Q: What does vdW-DF3-opt2 give for a neutral Ir antisite on the Zn site (site 3 of 4) in CuIrZn6 (No. 25) (32-atom cell)?
A: The density of states within about 0.4 eV of the Fermi level is 0.345 states/eV per atom.